Calculations on an O vacancy near the interface of nitrided SiO2 on the polar faces of 4H-SiC (5.4 Å into the amorphous SiO2 from interface 2, the C face, (000-1), of 4H-SiC against nitrided SiO2, at a site bonded to 2 Si, Fermi level at the VBM of 4H-SiC, against O2 molecules) with r2SCAN (remark: one site in one model; its rebonding leaves an atom further out short of a bond; not converged with the cell's size; not checked against measurements) yield a formation energy (charge +2) of 4.84 eV. Calculations on SiH3 adsorbed on Ni/Si-terminated NiSi(111) precovered with 1.9 dmap per nm² (1.54 nm² cell, dmap: 1-dimethylamino-2-propoxide) with rev-vdW-DF2 (remark: this method missed its lab check on clean surfaces; the layer has a lower arrangement that the search missed) yield a formation energy (against SiH4(g) and H2(g)) of -0.88 eV. With HISS, we obtain for near-interface Ti_Si in the SiO2/Si3N4 system (1.1 Å into the amorphous SiO2 from interface 2, at a site bonded to 1 N + 3 O, Fermi level at the VBM of amorphous Si3N4, against hcp Ti and Si) (remark: one site in one model; a hybrid's energy for a metal is a doubtful reference; not checked against measurements) a formation energy (charge 0) of -0.62 eV and a formation energy (charge -1) of 2.30 eV. With r2SCAN, we obtain for O_i near the a-Al2O3/bixbyite In2O3(001) interface (0.4 Å into the amorphous Al2O3 from interface 2, bonded to 2 Al + 1 In at charge +2, bonded to 4 Al at charge -2, Fermi level at the VBM of bixbyite In2O3, against O2 molecules) (remark: one site in one model; the defect moves or rebonds away from this site; not checked against measurements) a formation energy (charge 0) of 1.06 eV. Calculations on interstitial O near the SiO2/GaN interfaces on both polar faces (6.2 Å into the amorphous SiO2 from interface 1, the Ga face, (0001), of GaN against SiO2, bonded to 1 O + 1 Si at charge +1, bonded to 1 Ga + 1 Si at charge -2, Fermi level at the VBM of GaN, against O2 molecules) with HISS (remark: one site in one model; its depth differs with its charge; not checked against measurements) yield a formation energy (charge +1) of 1.37 eV, a formation energy (charge -1) of 3.41 eV and a formation energy (charge -2) of 6.44 eV. With RPBE//rev-vdW-DF2, we obtain for CH3CHOH on CO-precovered Ir(111) (7.8 CO/nm²) (periodic surface cell of 1.03 square nanometres) (remark: the same calculation in rev-vdW-DF2 missed its lab check on clean surfaces; the layer rearranges into a higher form than its reference, and a lower one may exist) a formation energy (against CH4(g), H2O(g) and H2(g)) of 3.51 eV and a change in adsorption energy from the clean surface (positive if weaker) of 1.17 eV. Calculations on CH3CH2CHC adsorbed on Al-terminated Ni2Al3(10-11) with optB88-vdW//rev-vdW-DF2 (remark: the same calculation in rev-vdW-DF2 missed its lab check) yield a formation energy (against CH4(g) and H2(g)) of 2.64 eV. Calculations on an O vacancy near the SiO2/Si0.75Ge0.25(110) interface, with Si0.75Ge0.25 strained to Si (in a-SiO2, 2.4 Å from interface 1, site bonded to 2 Si, EF at the Si0.75Ge0.25 VBM, referenced to molecular O2) with r2SCAN (remark: one site in one model; not converged with the cell's size; not checked against measurements) yield a formation energy (charge +2) of 8.62 eV. Calculations on SiH2Cl adsorbed on Ru/Si-terminated CsCl-type RuSi(110) precovered with 16.5 Ru per nm² (periodic surface cell of 0.97 square nanometres) with RPBE//rev-vdW-DF2 (remark: the same calculation in rev-vdW-DF2 missed its lab check on clean surfaces; the program warned about an electronic state; an adsorbed state may be short-lived) yield a formation energy (against SiH4(g), HCl(g) and H2(g)) of -1.84 eV and a change in adsorption energy from the clean surface (positive if weaker) of -0.33 eV. With RPBE//rev-vdW-DF2, we obtain for CH3O on CH2CHCHCH2-precovered Ru(0001) (2.0 CH2CHCHCH2/nm²) (periodic surface cell of 1.02 square nanometres) (remark: the same calculation in rev-vdW-DF2 missed its lab check on clean surfaces) a formation energy (against CH4(g), H2O(g) and H2(g)) of 1.37 eV and a change in adsorption energy from the clean surface (positive if weaker) of 0.19 eV. With HISS, we obtain for a Si vacancy near the SiO2/Si0.5Ge0.5(001) interface (Si0.5Ge0.5 strained to Si) (interface 1, 4.9 Å into the Si0.5Ge0.5 layer, first shell 2 Ge + 2 Si, EF at the VBM (Si0.5Ge0.5), μ_Si from elemental Si) (remark: one site in one model; a nearby site is lower; a lower state of another sort isn't counted; not checked against measurements) a formation energy (charge -1) of 4.20 eV and a formation energy (charge -2) of 5.01 eV. Calculations on one F atom replacing one O atom in amorphous In-Ga-Zn oxide (In:Ga:Zn atomic ratio 1:4:1) (site-averaged, Fermi level at the conduction band minimum (n-type limit), ½F2 and ½O2 references) with HSE06 (relaxed in HSE06) (remark: a learned potential made the glass; not checked against measurements) yield a formation energy (charge +1) of -0.41 eV.